First-principles data

1. methylated amorphous SiO$_{2}$ with 2.8 Si-CH$_{3}$/nm² and 1.4 OH/nm² (model of SiOCH), reaction [C4H10O3P]* + Ru(chd)(CO)3 → [C4H10O3P]Ru(chd)(CO)2* + CO (Ru(chd)(CO)3 = tricarbonyl(1,3-cyclohexadiene)ruthenium) at a full inhibitor layer of butylphosphonic acid (bound by BuPO3H2 + OH* → PC4H10O3* + H2O; 0.7 per nm²), A = 1.45 nm², P = 10 Pa: transition-state theory on r²SCAN+rVV10 (remark: not checked against measurements; an unconfirmed saddle; one patch of a glass that a learned potential made; the slab may have a lower form; with estimated vibrations) activation energy for reaction out of the adsorbed state from the Arrhenius equation at 250 °C 2.54 eV, base-10 logarithm of the Arrhenius A factor for reaction from the adsorbed precursor state in s⁻¹ at 250 °C 11.5, log10 of the first-order rate constant for reaction of the adsorbed species, in s⁻¹, at 250 °C -12.9, common logarithm of the rate coefficient for the reverse process (per second) at 250 °C 2.3, log10 of the reactive uptake coefficient at 250 °C -25.5
2. a-Si$_{3}$N$_{4}$ with 4.3 NH$_{2}$/nm² and 4.3 NH/nm², reaction NH2* + PhCOOH → C7H5O2* + NH3 (PhCOOH = benzoic acid), A = 1.16 nm², P = 10 Pa: transition-state theory on r²SCAN+rVV10 (remark: this method missed its lab check on sticking probabilities; its edge-sharing tetrahedra may be unusually reactive; one patch of a glass that a learned potential made; the slab has a lower form) activation energy for reaction out of the adsorbed state from the Arrhenius equation at 250 °C 0.96 eV, base-10 logarithm of the Arrhenius A factor for reaction from the adsorbed precursor state in s⁻¹ at 250 °C 12.8, log10 of the first-order rate constant for reaction of the adsorbed species, in s⁻¹, at 250 °C 3.5, common logarithm of the rate coefficient for the reverse process (per second) at 250 °C 3.9, log10 of the reactive uptake coefficient at 250 °C -3.9